Simulation summary

perovskite-phase BaSnO3, (110) film at +2% biaxial strain, space group Cmmm | r²SCAN+rVV10 (remark: not checked against measurements) | mean bond length of Ba: 2.940 Å | shortest bond of Ba: 2.880 Å | effective coordination number of Ba: 12.0 | largest displacement of Ba from its ideal site: 0.00 Å | mean bond length of Sn: 2.079 Å | shortest bond of Sn: 2.069 Å
perovskite SrTiO3 with 6 Ba for Sr in 8 formula units, one quasi-random cell, stress-free, space group Cm | r²SCAN+rVV10 (remark: not checked against measurements) | mean bond length of Ba: 2.822 Å | shortest bond of Ba: 2.755 Å | effective coordination number of Ba: 11.9 | largest displacement of Ba from its ideal site: 0.09 Å | mean bond length of Sr: 2.767 Å | shortest bond of Sr: 2.677 Å
SrTiO3/BaTiO3 superlattice (perovskite structure, (001) orientation), 1 and 3 cation planes in turn, stress-free, space group Cm | r²SCAN+rVV10 (remark: not checked against measurements) | mean bond length of Ba: 2.824 Å | shortest bond of Ba: 2.762 Å | effective coordination number of Ba: 11.9 | largest displacement of Ba from its ideal site: 0.12 Å | mean bond length of Sr: 2.761 Å | shortest bond of Sr: 2.667 Å
perovskite BaZrO3, (111) film at 0% biaxial strain, space group C2/m | r²SCAN+rVV10 (remark: not checked against measurements; its symmetry isn't settled) | mean bond length of Ba: 2.960 Å | shortest bond of Ba: 2.889 Å | effective coordination number of Ba: 11.9 | largest displacement of Ba from its ideal site: 0.00 Å | mean bond length of Zr: 2.098 Å | shortest bond of Zr: 2.098 Å